Simulation summary

Ac4Cu3IrO12 in #12 / r²SCAN / largest atomic moment 0.81 μB / magnetisation 0.18 T / size of the spin polarisation at Fermi level 99 %
Li2Ni3TeO8 in C2/m / r2SCAN+U / largest atomic moment 1.66 μB / magnetisation 0.00 T / lead of parallel spins over the best other order -2 meV per magnetic atom
Co2F5 in #15 / r2SCAN+U / largest atomic moment 3.10 μB / magnetisation 0.00 T / lead of parallel spins over the best other order -67 meV per magnetic atom
CsCuCl3 in Pbcn / GGA-PBE / largest atomic moment 0.51 μB / magnetisation 0.00 T / lead of parallel spins over the best other order -3 meV per magnetic atom; vs observed: CsCuCl3 (phase not stated): ordered moment = 0.58 μB (for Cu, 4.2 K, neutron diffraction)